Formula & Symmetry & Case & Functional & Remark & Electron affinity [eV] \\
\hline
orthorhombic Cu$_{2}$HgGeS$_{2}$Se$_{2}$ & Fmm2 & (1 1 0) surface plane, 5.6 Å thin film & HSE12 & - & 4.4 \\
trigonal SnPt$_{2}$Se$_{6}$ & P$\bar{3}$1m & two-dimensional crystal, 2L & LDA & - & 4.7 \\
monoclinic AgCuGeSe$_{3}$ & Cc & (0 1 0) surface plane, 6.0 Å thin film & HISS & - & 5.6 \\
monoclinic HgZn$_{4}$S$_{2}$Te$_{3}$ & Cm & (0 1 0) surface plane, 4.1 Å thin film & vdW-DF3-opt1 & - & 3.6 \\
rhombohedral Ga$_{3}$Al$_{2}$N$_{2}$As$_{3}$ & R3m & (11$\bar{2}$0) surface plane, 5.5 Å thin film & HSE06 & - & 4.3 \\
CsTiTe2 & C2/c & (001) surface, 11.8 Å film & PBEsol & - & 3.9 \\
In$_{6}$Ga$_{2}$TeSe$_{7}$ & - & Hg$_{In}$ (site 3 of 6) in a sheet, 1 in every 12 substituted & HSE06 & doubtful & 5.6 \\
Sr2YTaO6 & P21/c & (010) surface, 11.7 Å film & HSE06 & - & 1.6 \\
wurtzite indium bismuthide & - & (11$\bar{2}$0) surface plane, 4.7 Å thin film & r²SCAN & - & 3.4 \\
AgAlSe2 & P3m1 & (11-20) surface, 3.7 Å film & HSEsol & - & 3.1 \\
orthorhombic RaMg$_{2}$S$_{3}$ & Immm & (0 1 0) surface plane, 5.2 Å thin film & PBEsol & - & 2.5 \\
rhombohedral Na$_{3}$LaCl$_{6}$ & R$\bar{3}$ & (11$\bar{2}$0) surface plane, 14.0 Å thin film & PBEsol+D3(BJ) & - & 2.9 \\
orthorhombic SrMgGe & Pnma & (1 0 0) surface plane, 7.8 Å thin film & HSE06 & - & 3.3 \\
BC8 silicon & - & (1 1 0) surface plane, 4.7-Å-thick slab passivated with hydrogen & LDA & - & 3.2 \\
orthorhombic bismuth oxysulfide & Pnnm & (1 0 0) surface plane, 3.8 Å thin film & LDA & - & 3.8 \\
hexagonal SrHOCl & P6$_{3}$mc & (11$\bar{2}$0) surface plane, 6.2 Å thin film & AM05 & - & 0.8 \\